First-principles data

Calculations on SrCd2F6 (P-31m) with DFT (LDA) yield an enthalpy of formation of -2.88 eV per atom.